First-principles data

LuScMnFe3C4 (space group C2); HSE06; volume per atom 10.4 Å³/atom